DFT results

We ran r²SCAN+U on Ti2VO6 (#58) and found that its mean V spin moment together with the spin it induces in its surroundings is 1 μB. When SrCo2In5 (#71) is calculated with DFT-r2SCAN (remark: With all its spins parallel, the crystal lies 95 meV per spin above this order in r2SCAN, which is far more than in the model. So its spins don't follow the model, and none of these values can be relied on), the mean Co spin moment together with the spin it induces in its surroundings is 1.41 μB. When Bi2NiGaO6 (#146) is calculated with DFT-r2SCAN, the mean Ni spin moment together with the spin it induces in its surroundings is 2.39 μB. We ran r²SCAN+U on RbEuI3 (#63) and found that its mean Eu spin moment together with the spin it induces in its surroundings is 6.96 μB. We ran r²SCAN+U on MgMn3F8 (#221) and found that its mean Mn spin moment together with the spin it induces in its surroundings is 5 μB. We ran DFT-r2SCAN on PbNiIO6 (#149) and found that its mean Ni spin moment together with the spin it induces in its surroundings is 1 μB. We ran DFT-r2SCAN on YCr2C2 (#70) (remark: With all its spins parallel, the crystal lies 48 meV per spin above this order in r2SCAN, which is far more than in the model. So its spins don't follow the model, and none of these values can be relied on) and found that its mean Cr spin moment together with the spin it induces in its surroundings is 1.44 μB. We ran DFT-r2SCAN on GaVI4 (#10) and found that its mean V spin moment together with the spin it induces in its surroundings is 2.14 μB.